Compound & System & Theory & Remark & Residual outward E_trans of escaped SiCl (est., E_recoil = 9.526 eV) [eV] \\
\hline
pristine Si(100) in the p(2×2) buckled-dimer reconstruction after an uptake of 6.8 Cl atoms nm⁻² & recoil ejection of SiCl from the surface, SiCl with 3 Si-Si bonds to the surface given a translational kick straight out along the normal, its Si starting 1.94 Å under the highest atom, in a 1.18 nm² cell at 0 K & r2SCAN molecular dynamics & not checked against measurements & 0.23 \\